Computed values

We ran GGA-PBEsol on tetragonal (P42/nmc) Hf0.5Zr0.5O2 with Al on 12.5% of the cation sites and W on 6.25% of the cation sites (stress-free, one quasi-random Hf13Zr13Al4W2O64 cell) (remark: not checked against measurements; the tetragonal cell is distorted, and is tetragonal only on average) and found that its theoretical E_gap (counting any defect levels) is 2.89 eV.
We ran GGA-PBEsol on SnS-structured monolayer SnTe (at -2% strain along the armchair axis with the other axis held, relaxed from a polar start) (remark: not checked against measurements; it has no polar well) and found that its theoretical E_gap is 0.32 eV.
We ran HSE06 on r²SCAN+rVV10 geometries on the P21/c monoclinic phase of ZrO₂ with Ca dopants at 6.25% of cation sites and charge-neutralizing O vacancies at 3.12% of sites (clamped to the polar phase's (111) plane at +2% biaxial strain, in its own lowest orientation, one quasi-random Zr30Ca2O62 cell) (remark: not checked against measurements) and found that its theoretical E_gap (counting any defect levels) is 4.93 eV.
We ran GGA-PBEsol on perovskite-structured BaTiO₃ with 1 vacancy on the Ba sublattice and 1 on the O sublattice per 8 f.u. (lowest arrangement found, stress-free, space group Cm) (remark: not checked against measurements) and found that its theoretical E_gap is 2.04 eV.
When a (100) superlattice of rutile TiO2 and ZrO2 (3 and 3 cation planes in turn, stress-free, space group P2) is calculated with GGA-PBEsol (remark: not checked against measurements), the theoretical E_gap is 2.32 eV.
When polar Pca2₁ ZrO₂ containing Cr on 12.5% of cation sites together with compensating O-site vacancies on 3.12% of O sites (stress-free, one quasi-random Zr28Cr4O62 cell) is calculated with HSE06 hybrid DFT (remark: not checked against measurements), the theoretical E_gap (counting any defect levels) is 3.84 eV.
We ran HSE06 hybrid DFT on wz-Ga₀.₇₅Sc₀.₂₅N with a cation-site In concentration of 8.33% (stress-free, one quasi-random Ga32Sc12In4N48 cell) (remark: this method missed its lab check) and found that its theoretical E_gap (counting any defect levels) is 3.31 eV.
We ran HSE06 on r²SCAN+rVV10 geometries on rutile TiO₂ with 2 Ti replaced by Al and 1 oxygen vacancy in a supercell of 8 formula units (one quasi-random cell, stress-free, space group Cm) (remark: not checked against measurements) and found that its theoretical E_gap is 3.83 eV.
We ran HSE06 on r²SCAN+rVV10 geometries on TiO₂ (rutile) ((101) film clamped to the lattice of MoO2, space group P1) (remark: not checked against measurements) and found that its theoretical E_gap is 3.64 eV.
When wz-Al₀.₇₅Sc₀.₂₅N with a cation-site Gd concentration of 8.33% (stress-free, one quasi-random Al32Sc12Gd4N48 cell) is calculated with HSE06 on r²SCAN+rVV10 geometries (remark: this method missed its lab check; 4f levels left out), the theoretical E_gap (counting any defect levels) is 4.38 eV.
We ran HSE06 on r²SCAN+rVV10 geometries on polar orthorhombic (Pca21) HfO2 with Sc on 6.25% of the cation sites and compensating vacancies on 1.56% of the O sites ((111) film at +1% biaxial strain, one quasi-random Hf30Sc2O63 cell) (remark: not checked against measurements) and found that its theoretical E_gap (counting any defect levels) is 5.09 eV.
When orthorhombic Pca2₁ ZrO₂ ((101) film at -1% biaxial strain) is calculated with DFT-LDA (remark: not checked against measurements), the theoretical E_gap is 3.89 eV.
When B-substituted GaN in the layered hexagonal phase, kept flat, with B at 4.17% cation-site occupancy (clamped to the wurtzite phase's (0001) plane at -2% biaxial strain, one quasi-random Ga46B2N48 cell) is calculated with GGA-PBEsol (remark: the same calculation in HSE06 missed its lab check), the theoretical E_gap (counting any defect levels) is 1.96 eV.
When a SrTiO₃/LaAlO₃ superlattice (perovskite structure, (110) orientation) (2 and 2 cation planes in turn, stress-free, space group P2/m) is calculated with HSE06 on r²SCAN+rVV10 geometries (remark: not checked against measurements), the theoretical E_gap is 3.93 eV.
We ran rev-vdW-DF2 with spin-orbit coupling on an antiparallel bilayer of ZrS2 on GaSe in AbbA BaC stacking (sites lettered from the bottom, anions in capitals, strained to a common lattice) (remark: not checked against measurements) and found that its theoretical E_gap is 0.59 eV.
We ran HSE06 on r²SCAN+rVV10 geometries on TiO₂ (rutile) ((110) film clamped to the lattice of SnO2, space group Ima2) (remark: not checked against measurements) and found that its theoretical E_gap is 3.64 eV.
When Sr-site-substituted SrTiO₃ in the perovskite structure (4 Ba per 8 f.u.) (one quasi-random cell, (001) film clamped to the lattice of SrRuO3, space group P42mc) is calculated with HSE06 on r²SCAN+rVV10 geometries (remark: not checked against measurements; for one orientation of the dopants), the theoretical E_gap is 3.38 eV.
We ran r2SCAN meta-GGA on Gd/Ta-codoped Hf₀.₅Zr₀.₅O₂ in the antipolar Pbca phase, 12.5 cation% Gd and 12.5 cation% Ta (stress-free, one quasi-random Hf12Zr12Gd4Ta4O64 cell) (remark: not checked against measurements; 4f levels left out) and found that its theoretical E_gap (counting any defect levels) is 3.92 eV.
When 2L-WSe₂ on 1L-MoSe₂ (AbA BaB AcA stacking, lettered from the bottom) (sites lettered from the bottom, anions in capitals, strained to a common lattice) is calculated with HSE06 on r²SCAN+rVV10 geometries (remark: not checked against measurements), the theoretical E_gap is 1.53 eV.
We ran HSE06 on r²SCAN+rVV10 geometries on perovskite BaZrO3 ((001) film at -2% biaxial strain, space group I4/mcm) (remark: not checked against measurements) and found that its theoretical E_gap is 4.84 eV.
We ran HSE06 on r²SCAN+rVV10 geometries on wz-GaN with a cation-site Lu concentration of 16.7% ((0001) film at +3% biaxial strain, one quasi-random Ga40Lu8N48 cell) (remark: this method missed its lab check) and found that its theoretical E_gap (counting any defect levels) is 2.78 eV.
When wz-GaN with a cation-site B concentration of 20.8% (stress-free, one quasi-random Ga38B10N48 cell, uniform polarization reversal through the layered hexagonal structure) is calculated with HSE06 on r²SCAN+rVV10 geometries, the theoretical E_gap (at the transition state) is 2.96 eV.
When anatase TiO2 with 1 Sn for Ti in 8 formula units ((101) film at +2% biaxial strain, space group Cm) is calculated with DD-PBE0 on r²SCAN+rVV10 geometries (remark: not checked against measurements), the theoretical E_gap is 3.66 eV.
We ran GGA-PBEsol on the Ruddlesden-Popper phase Sr₃Ti₂O₇ ((001) film at +3% biaxial strain, space group Cmc21) (remark: not checked against measurements) and found that its theoretical E_gap is 2.32 eV.